First-principles data

formula	system	method	remark	result
NH2/NH-terminated amorphous Si3N4 (4.3 NH2/nm², 4.3 NH/nm²)	(cyclopentadienyl)tris(dimethylamido)hafnium adsorbed on a full inhibitor layer of acetylacetone (enol) (bound by Hacac + NH2* → C5H7O2* + NH3; 3.4 per nm²), less one molecule per cell,, 1.16 nm² surface unit cell, gas-phase pressure of 10 Pa	transition-state theory on optB88-vdW//r2SCAN+rVV10	not checked against measurements; one patch of a glass that a learned potential made; the slab has a lower form; with estimated vibrations	log10 θ_eq of the intact molecule at 250 °C, neglecting reactions -4.9
a free-standing (111) film of 3 cation layers cut from cubic P-43m HfO2	bare, held to its symmetry	HSE06 on r2SCAN+rVV10 geometries	not checked against measurements	bulk energy difference ΔE, parent phase minus monoclinic (P21/c) phase 183.9 meV per cation
polar dissociation of an isolated RuI2(CO) molecule to RuI2⁻ and CO⁺ by electron impact	-	r2SCAN-D4//ωB97X-D3(BJ)	not checked against measurements	thermodynamic threshold (T = 0 K) 13.07 eV
reaction Ru(dmpd)2(g) + 3/2 CH3OH(g) → Ru(s) + 7 C2H4(g) + 3/2 CO(g)	dmpd: 2,4-dimethylpentadienyl	optB88-vdW//rev-vdW-DF2	this method missed its lab check, putting depositions too far uphill	electronic reaction energy ΔE_r 4.48 eV; Gibbs free energy change at 200 °C for gaseous reactants and products each at 1 bar -0.86 eV; Gibbs free energy change at 300 °C for gaseous reactants and products each at 1 bar -1.85 eV; Gibbs free energy change at 400 °C for gaseous reactants and products each at 1 bar -2.84 eV